ordered Mg0.5Zn0.5Se0.5S0.5 in #156 by DFT (r2SCAN) -> formation energy per atom -1.24 eV atom⁻¹
Co3 Mn4 in #139 by DFT (r2SCAN) -> formation energy per atom -0.15 eV atom⁻¹
La3 O3 Se1 in #148 by DFT (r2SCAN) -> formation energy per atom -3.28 eV atom⁻¹
Ba1 Ga2 S6 Si1 in #1 by DFT (r2SCAN) -> formation energy per atom -1.23 eV atom⁻¹
indium gallium zinc oxide in #160 by HSEsol -> formation energy per atom -1.81 eV atom⁻¹
Ba1 Fe1 N2 in #64 by DFT (r2SCAN) -> formation energy per atom -0.58 eV atom⁻¹
Ca3 Hg1 O4 in #59 by r2SCAN+rVV10 -> formation energy per atom -2.46 eV atom⁻¹
O9 Sb2 Sr1 Ta2 in #139 by hybrid DFT (HSE06) -> formation energy per atom -2.32 eV atom⁻¹
Ge4 Ta3 Tm2 in #14 by DFT (r2SCAN) -> formation energy per atom -0.72 eV atom⁻¹
Hf2 O1 in #162 by DFT (r2SCAN) -> formation energy per atom -1.90 eV atom⁻¹
Cu1 Rb1 Te3 in #2 by hybrid DFT (HSE06) -> formation energy per atom -0.44 eV atom⁻¹
S4 Sn1 Sr2 in #62 by hybrid DFT (HSE06) -> formation energy per atom -1.57 eV atom⁻¹
Er7 I12 Ir1 in #148 by hybrid DFT (HSE06) -> formation energy per atom -1.46 eV atom⁻¹
Mo5 Se4 in #87, spin-unpolarized by DFT (r2SCAN) -> formation energy per atom -0.28 eV atom⁻¹
ordered Ga0.5Al0.5N in #156 by DFT (r2SCAN) -> formation energy per atom -1.13 eV atom⁻¹
Pd4 Y1 in #74 by DFT (r2SCAN) -> formation energy per atom -0.67 eV atom⁻¹
Rh1 Si1 Y1 in #62 by DFT (r2SCAN) -> formation energy per atom -1.11 eV atom⁻¹
HoAlO3 in Pnma by hybrid DFT (HSE06) -> formation energy per atom -3.49 eV atom⁻¹
germanium selenide in #63 by r2SCAN+rVV10 -> formation energy per atom -0.16 eV atom⁻¹; vs observed: GeSe (Pnma): formation enthalpy -50.3 kJ/mol (298.15 K)
Al1 Na1 Se2 in #122 by r2SCAN+rVV10 -> formation energy per atom -1.21 eV atom⁻¹
Ag1 Dy1 In2 in #139 by DFT (r2SCAN) -> formation energy per atom -0.47 eV atom⁻¹
double perovskite strontium magnesium tungstate in #87 by DFT (r2SCAN) -> formation energy per atom -3.02 eV atom⁻¹
NaVO2(SeO4)·H2O in #14 by hybrid DFT (HSE06) -> formation energy per atom -1.41 eV atom⁻¹
Ca3 In4 O9 in #35 by DFT (r2SCAN) -> formation energy per atom -2.17 eV atom⁻¹